Calculated properties

We ran GGA-PBE on a neutral Ge antisite on the Te site (next to 3 Ge and 3 Sb) in a sheet of GeSb2SeTe3 (28-atom supercell) (remark: doubtful) and found that its work function φ is 5.02 eV.
When the (010) surface plane of Hf-Zr-Ni-Al compound HfZr2Ni3Al3 in Amm2 (17.8 Å thick) is calculated with GGA-PBE, the work function φ is 3.72 eV.